DFT results

We ran r2SCAN on W2CoNiSi2 in Ama2 (no spin) and found that its shear modulus is 164 GPa and its Young's modulus is 414 GPa.
We ran r2SCAN on hexagonal MgAuGa in P-62m and found that its shear modulus is 33.7 GPa and its Young's modulus is 90 GPa.
When Eu2Ir3PtSi4 in P-4m2 is calculated with PBE, the shear modulus is 89 GPa and the Young's modulus is 219 GPa.
When rhombohedral NiTi3S6 in R-3 is calculated with PBE, the shear modulus is 47 GPa and the Young's modulus is 115 GPa.
We ran r2SCAN on tetragonal GdRe2Si2 in I4/mmm and found that its shear modulus is 42.1 GPa and its Young's modulus is 117 GPa.
We ran r2SCAN on cubic Sr2ZnTeO6 in Fm-3m and found that its shear modulus is 76 GPa and its Young's modulus is 193 GPa.
When tetragonal Ti4VW4 in I4/mmm is calculated with r2SCAN, the shear modulus is 43 GPa and the Young's modulus is 121 GPa.
When cubic Cs2TlCl6 in Fm-3m is calculated with r2SCAN+rVV10, the shear modulus is 4 GPa and the Young's modulus is 10 GPa.
We ran r2SCAN on tetragonal TaPt2Zn in P4/mmm and found that its shear modulus is 97.6 GPa and its Young's modulus is 255 GPa.
We ran r2SCAN on Li4EuYbSn2 in P4/mmm and found that its shear modulus is 30.4 GPa and its Young's modulus is 72 GPa.
When orthorhombic VReB2 in Amm2 is calculated with r2SCAN, the shear modulus is 220 GPa and the Young's modulus is 543 GPa.
We ran r2SCAN on hexagonal V2BP in P6_3/mmc and found that its shear modulus is 140 GPa and its Young's modulus is 344 GPa.
We ran r2SCAN on UMo2B6 in Immm and found that its shear modulus is 183 GPa and its Young's modulus is 441 GPa.
We ran PBE on rhombohedral RbGdO2 in R-3m and found that its shear modulus is 43 GPa and its Young's modulus is 108 GPa.
When hexagonal rhodium monotelluride (RhTe) in P6_3/mmc is calculated with PBE, the shear modulus is 34.8 GPa and the Young's modulus is 95 GPa.
We ran r2SCAN on MgAl2GeO6 in P-1 and found that its shear modulus is 132 GPa and its Young's modulus is 331 GPa.